Calculated properties

| formula | symmetry | case | functional | remark | result |
|---|---|---|---|---|---|
| Eu2RhSi3 | P6/mmm | - | PBE+U | - | volume 22.1 Å³ per atom |
| Sc2Se2Te | - | 2D slab, +1.2% in-plane biaxial strain | GGA-PBEsol | without LO-TO splitting | highest zone-center phonon frequency 268 cm⁻¹ |
| BaCaTi2O6 | Imm2 | - | GGA-PBEsol | without LO-TO splitting | highest zone-center phonon frequency 800 cm⁻¹ |
| Pt3IrGe2Si2 | Pm | - | LDA (VWN) | - | density of states within about 0.2 eV of the Fermi level 0.252 states/eV per atom |
| gallium telluride | - | 2D slab, -2.4% in-plane biaxial strain | MACE-MPA-0 (machine-learned potential) | without LO-TO splitting | highest zone-center phonon frequency 247 cm⁻¹ |
| Al2NP | P3m1 | - | PET-MAD-S 1.6 (machine-learned potential) | - | volume 14.9 Å³ per atom |
| Au2In | P6_3/mmc | - | GGA-PBEsol | - | volume 18.6 Å³ per atom |
| Al4AsSb3 | Amm2 | - | HSE06 | - | calculated smallest direct gap 1.140 eV |